Computed values

When B incorporated on the Si sublattice neighboring C incorporated on the O sublattice in α-quartz O₂Si in #154 (charge 0, C1 symmetry, atom: the defect's B, with 2 O and 1 C as neighbours) is calculated with DFT-r2SCAN, the Einstein frequency along the stiffest axis (all other atoms fixed) is 1119 1/cm, the Einstein wavenumber along the intermediate principal axis (all other atoms fixed) is 1073 1/cm and the lowest vibrational wavenumber from the single-atom partial Hessian (all other atoms frozen) is 619 1/cm.
We ran DFT-r2SCAN on an O monovacancy neighboring interstitial H in α-Al₂O₃ (charge -1, C1 symmetry, atom: the defect's H, with 2 Al as neighbours) and found that its Einstein frequency along the stiffest axis (all other atoms fixed) is 2217 1/cm, its Einstein wavenumber along the intermediate principal axis (all other atoms fixed) is 1214 1/cm and its lowest vibrational wavenumber from the single-atom partial Hessian (all other atoms frozen) is 885 1/cm.
We ran DFT-r2SCAN on O on C's site next to P on Si's site in 4H-SiC in P63mc (4H polytype, charge +1, Cs symmetry, atom: the defect's O, with 3 Si as neighbours) and found that its Einstein frequency along the stiffest axis (all other atoms fixed) is 549 1/cm, its Einstein wavenumber along the intermediate principal axis (all other atoms fixed) is 532 1/cm and its lowest vibrational wavenumber from the single-atom partial Hessian (all other atoms frozen) is 434 1/cm.
We ran DFT-r2SCAN on a substitutional Sn impurity neighboring interstitial Si in Si (charge +2, C2v symmetry, atom: the defect's Si, with 9 Si and 1 Sn as neighbours) and found that its Einstein frequency along the stiffest axis (all other atoms fixed) is 252 1/cm, its Einstein wavenumber along the intermediate principal axis (all other atoms fixed) is 233 1/cm, its lowest vibrational wavenumber from the single-atom partial Hessian (all other atoms frozen) is 232 1/cm and its Einstein frequency along the stiffest axis (all other atoms fixed, 64-site supercell, single k-point) is 255 1/cm.